Simulation summary

At the level of a mean-field microkinetic model on rev-vdW-DF2 (worse than guessing on published processes), thermal ALD of Ru on Ru(10-11) from Ru(acac)2(CO)2, then H2O (doses: 10 Pa for 2 s then 100 Pa for 10 s, with 5 s purges, acac: acetylacetonate) (remark: this model missed its lab check; the precursor already loosens a ligand as it lands; the model has no sink for the precursor's carbon, so any that stays limits growth; self-limited growth, with solid C favoured) shows a net Ru GPC at 200 °C of 0.17 atoms/nm².